| Crystal | Symmetry | Case | Theory | Remark | A_iso(¹¹⁵In) [MHz] | ¹¹⁵In anisotropic HF coupling A_aniso (A∥ = A_iso + 2A_aniso) [MHz] |
|---|---|---|---|---|---|---|
| InGaZnO4 | P2/m | interstitial O, Ga and Zn ordered in rows, charge +1, spin 1/2, about Cs symmetry, nucleus: In with 6 O at 2.09 to 2.27 Å, 2.99 Å from the atom with the most spin, mean of 2 alike | PBEsol on HSE06 geometries | the state is in doubt; the isotropic part lacks core polarization | -46.3 | 6.13 |
| bixbyite In2O3 | Ia-3 | Si on In's site next to interstitial O, charge +2, spin 1/2, on the In site with 6 O at a mean 2.19 Å, about C1 symmetry, nucleus: In with 6 O at 2.11 to 2.21 Å, 4.47 Å from the atom with the most spin | HSE06 hybrid DFT | the isotropic part lacks core polarization | -19.6 | 1.53 |